r2SCAN meta-GGA gives Hf6C4As [Cmcm, No. 63] an As-site V_zz of -8.93 ×10²¹ V/m², an EFG asymmetry parameter η at the As site of 0.58, a magnitude of the As quadrupole coupling constant of 67.2 MHz and a maximum arsenic nuclear quadrupole resonance (NQR) frequency of 35.4 MHz.

r2SCAN meta-GGA predicts that MgCrZn4 [F-43m] has a real part of the dielectric function at 633 nm of 5.0 and an ε_2 at 633 nm of 30.

r2SCAN meta-GGA gives Hf2W2C3 [C2/m, No. 12] a first-neighbor distance r(W–C) of 2.06 angstrom and a first-neighbor distance r(Hf–C) of 2.25 angstrom.

r2SCAN+rVV10 gives HoPSe4 [P-1] an effective hole mass for density of states calculations of 2.8 m0, an effective valence band density of states (300 K) of 1.2e+20 per cm³ and an energy separation ΔE to the next valence band of 0.08 eV.

r2SCAN meta-GGA predicts that NiRuPt2 [Pmmm] has a Ni 3d orbital occupancy per atom of 8.8, an E_F-referenced center of mass of the occupied Ni 3d partial DOS of -1.87 eV, a Ru 4d orbital occupancy per atom of 7.2, an E_F-referenced center of mass of the occupied Ru 4d partial DOS of -3.11 eV, a Pt 5d orbital occupancy per atom of 8.9 and an E_F-referenced center of mass of the occupied Pt 5d partial DOS of -4.09 eV.

r2SCAN meta-GGA predicts that LaGaGe [I41md] has a cell volume per atom of 23 Å3/atom.

r2SCAN meta-GGA predicts that CsSrGaF6 [P312, No. 149] has a first-neighbor distance r(Ga–F) of 1.91 angstrom, a first-neighbor distance r(Sr–F) of 2.41 angstrom and a first-neighbor distance r(Cs–F) of 3.02 angstrom.

r2SCAN meta-GGA predicts that Ti2Pd2Au [Cmcm, No. 63] has a Ti-site V_zz of -1.09 ×10²¹ V/m², an EFG asymmetry parameter η at the Ti site of 0.78, a magnitude of the Ti quadrupole coupling constant of 6.48 MHz, a maximum titanium nuclear quadrupole resonance (NQR) frequency of 1.30 MHz, a Pd-site V_zz of -4.56 ×10²¹ V/m² and an EFG asymmetry parameter η at the Pd site of 0.14.

r2SCAN meta-GGA gives ScZr2NiAg2Al3 [Amm2, No. 38] a first-neighbor distance r(Ni–Al) of 2.55 angstrom, a first-neighbor distance r(Ag–Al) of 2.65 angstrom, a first-neighbor distance r(Sc–Ni) of 2.67 angstrom and a first-neighbor distance r(Zr–Ni) of 2.67 angstrom.

r2SCAN meta-GGA gives K2PaF6 [P-62m, No. 189] an energy above the convex hull of 0.0 meV/atom, a cohesive energy per atom of 5.21 eV atom⁻¹, a ρ_calc of 5.03 g/cm3 and a formation energy with SOC of -3.724 eV atom⁻¹.

r2SCAN meta-GGA predicts that La2YC6 [C2/m, No. 12] has a La-site V_zz of -16.9 ×10²¹ V/m², an EFG asymmetry parameter η at the La site of 0.27, a magnitude of the La quadrupole coupling constant of 84.2 MHz, a maximum lanthanum nuclear quadrupole resonance (NQR) frequency of 17.9 MHz, an Y-site V_zz of -13.5 ×10²¹ V/m² and an EFG asymmetry parameter η at the Y site of 0.16.

r2SCAN meta-GGA predicts that Fr3(B12H12)At [R-3m, No. 166] has an energy above the convex hull of 4 meV/atom, a ρ_calc of 3.95 g/cm3 and a formation energy with SOC of -0.484 eV atom⁻¹.

r2SCAN+rVV10 predicts that La6FeBi2 [Fm-3m] has a La 5d orbital occupancy per atom of 2.3, an E_F-referenced center of mass of the occupied La 5d partial DOS of -1.82 eV, a La 4f orbital occupancy per atom of 0.2, an E_F-referenced center of mass of the occupied La 4f partial DOS of -1.54 eV, a Fe 3d orbital occupancy per atom of 6.9 and an E_F-referenced center of mass of the occupied Fe 3d partial DOS of -2.14 eV.

HSE06 hybrid DFT gives BaCuN [C2/c, No. 15] a calculated E_g^dir of 0.56 eV, a calculated band gap including spin-orbit coupling of 0.56 eV and a calculated direct gap E_g,dir with spin-orbit coupling included of 0.56 eV.

r2SCAN+rVV10 gives AgBiSe2 [P-3m1] an Ag 4d orbital occupancy per atom of 9.9, a mean energy of the filled silver 4d states measured from the valence band edge of -3.67 eV, a Bi 6s orbital occupancy per atom of 2.0, a mean energy of the filled bismuth 6s states measured from the valence band edge of -10.57 eV, a Bi 6p orbital occupancy per atom of 2.4 and a Se 4p orbital occupancy per atom of 4.6.

r2SCAN meta-GGA gives Sr2CaZn3Sn4 [P-4m2, No. 115] a wavelength at the reflectance minimum of 560 nm and a reflectance at the local minimum of the reflection spectrum of 49 %.

r2SCAN meta-GGA gives GdMgAu [P-62m, No. 189] a N(E_F) of 0.69 per eV per atom.

r2SCAN meta-GGA predicts that CaMgPd [Pnma, No. 62] has a modulus of rigidity (G) of 23.1 GPa, a modulus of elasticity in tension of 60.7 GPa, a negative ratio of transverse to axial strain of 0.31, a ρ_calc of 4.23 g/cm3, a bulk modulus −V(∂P/∂V) of 54.7 GPa and an elastic anisotropy index Aᵁ of 0.44.

r2SCAN meta-GGA predicts that PdIn4Ga [I41/amd] has a real part of the dielectric function at 633 nm of -21 and an ε_2 at 633 nm of 33.

r2SCAN meta-GGA predicts that LaAgAl4Ge2 [R-3m, No. 166] has an imaginary part of the interband dielectric function at 3 eV of 16 and an imaginary part of the interband dielectric function at 5 eV of 7.8.

r2SCAN+rVV10 gives NiAuBi4 [C2/c, No. 15] an imaginary part of the interband dielectric function at 0.5 eV of 107, an imaginary part of the interband dielectric function at 0.75 eV of 66, an imaginary part of the interband dielectric function at 1 eV of 53, an imaginary part of the interband dielectric function at 1.25 eV of 46, an imaginary part of the interband dielectric function at 1.5 eV of 36 and an imaginary part of the interband dielectric function at 2 eV of 27.

r2SCAN meta-GGA gives La4Ni2Zn3 [P2/m] a modulus of rigidity (G) of 21.6 GPa, a modulus of elasticity in tension of 56.8 GPa, a negative ratio of transverse to axial strain of 0.31, a ρ_calc of 6.85 g/cm3, a bulk modulus −V(∂P/∂V) of 50.2 GPa and an elastic anisotropy index Aᵁ of 0.34.

r2SCAN+rVV10 predicts that C16H12N2NiO5 [P-1, No. 2] has a ⟨V_Bader⟩(N) of 12.8 Å^3, a ⟨V_Bader⟩(H) of 5.5 Å^3, a ⟨V_Bader⟩(Ni) of 9.3 Å^3, a ⟨V_Bader⟩(C) of 9.9 Å^3 and a ⟨V_Bader⟩(O) of 16.3 Å^3.

r2SCAN meta-GGA predicts that Ca5Al5Sn [P-6m2, No. 187] has an intraband plasma frequency of 2.59 eV, a √⟨v_F²⟩ of 4.10 ×10⁵ m/s, a product of resistivity and mean free path of 33.1 ×10⁻¹⁶ Ω m², a minimum plasma frequency of 2.58 eV, an ω_p,max of 2.59 eV and an electrical resistivity times electron mean free path (ρ·λ) for transport along the best axis of 31.4 ×10⁻¹⁶ Ω m².

r2SCAN meta-GGA predicts that Zr2Ni3CuAl2 [P3m1] has an Al 3p orbital occupancy per atom of 2.6 and an E_F-referenced center of mass of the occupied Al 3p partial DOS of -2.95 eV.

r2SCAN meta-GGA gives Eu2O2(SO4) [C2/c] a modulus of rigidity (G) of 47.4 GPa, a modulus of elasticity in tension of 125 GPa, a negative ratio of transverse to axial strain of 0.32, a ρ_calc of 6.41 g/cm3, a bulk modulus −V(∂P/∂V) of 118 GPa and an elastic anisotropy index Aᵁ of 0.42.

r2SCAN shifted to the HSE06 gap predicts that SrCuSbOSe2 [P2_1/m, No. 11] has a zero-frequency electronic refractive index of 2.97, a high-frequency relative permittivity of 8.82, a refractive index n (λ = 589 nm) of 3.74, a Δn (long-wavelength limit) of 0.859, a birefringence at 589 nm of 1.766 and a direct absorption edge (α = 1 μm⁻¹) of 2.01 eV.

r2SCAN meta-GGA gives TiRhPtZn [F-43m, No. 216] a ⟨V_Bader⟩(Ti) of 8.9 Å^3, a ⟨V_Bader⟩(Rh) of 17.4 Å^3, a ⟨V_Bader⟩(Pt) of 20.2 Å^3 and a ⟨V_Bader⟩(Zn) of 10.9 Å^3.

r2SCAN+rVV10 predicts that C15H13ClN4O [P-1, No. 2] has a mean net atomic charge of C from Bader analysis of 0.21 e, a mean net atomic charge of H from Bader analysis of 0.13 e, a mean net atomic charge of O from Bader analysis of -1.28 e, a mean net atomic charge of N from Bader analysis of -0.82 e and a mean net atomic charge of Cl from Bader analysis of -0.27 e.

r2SCAN meta-GGA predicts that Sr2Pd4Sb3 [Cmce, No. 64] has a ⟨V_Bader⟩(Sr) of 18.5 Å^3, a ⟨V_Bader⟩(Pd) of 21.6 Å^3 and a ⟨V_Bader⟩(Sb) of 25.1 Å^3.

r2SCAN+rVV10 gives C12H2AgBr2N4 [P-1, No. 2] an elastic constant C11 of 22.9 GPa, an elastic constant C12 of 10.1 GPa, an elastic constant C13 of 7.8 GPa, an elastic constant C22 of 52.8 GPa, an elastic constant C23 of 23.8 GPa and an elastic constant C33 of 50.2 GPa.

r2SCAN meta-GGA gives Li3InU3Se8 [R-3m, No. 166] a ΔE_f of -1.4 eV atom⁻¹.